| Compound | Symmetry | Case | Theory | Remark | Local magnetic moment on the Pt atom in charge state +1, within its PAW sphere [μB] | Local magnetic moment on the Pt atom in charge state -1, within its PAW sphere [μB] | Local magnetic moment on the Pt atom in charge state -3, within its PAW sphere [μB] |
|---|---|---|---|---|---|---|---|
| ZrSiO4 | I41/amd | Pt on Si's site | r2SCAN | the spin is unsure | 0.45 | 0.54 | 0.56 |